Simulation summary

formula  system  functional  remark  ¹⁰⁵Pd axial hyperfine constant b (with A∥ = a + 2b) [MHz]
B1 MgO  substitutional Pd on the Mg site, charge +1, spin 1/2, about D4h symmetry, nucleus: Pd with 6 O at 2.05 to 2.21 Å, part of the defect and with the most spin  DD-PBE0 on HSE06 geometries  transition-metal guests' couplings missed their lab check; the orbital term is left out, and may be large  -38.0